DFT results

Within one-shot HSE06 on r2SCAN+rVV10 orbitals and geometries, a free-standing (100) film of 8 cation layers cut from tetragonal (P42/nmc) ZrO2 (indexed on a 3.6 × 3.6 × 5.2 Å cell, with 1 × (O replaced by 2 Cl) on each face per 37 Å² cell) (remark: not checked against measurements; the k-mesh can miss a band edge) is found to have an energy from the valence band maximum to the vacuum level (average of both surfaces) of 8.90 eV, an electron affinity averaged over both surfaces of 3.87 eV and a calculated E<sub>gap</sub> (counting any surface states) of 5.04 eV.

a free-standing (001) film of 4 cation layers cut from monoclinic (P21/c) Hf0.5Zr0.5O2 (Hf and Zr in alternate planes, bare) was studied in r2SCAN+rVV10 (remark: the same calculation in HSE06 missed its lab check; the k-mesh can miss a band edge), where its depth of the bulk valence band maximum below the higher of the two surface vacuum levels equals 7.74 eV and its bulk-referenced ionization potential on the side with the lower vacuum level equals 7.69 eV.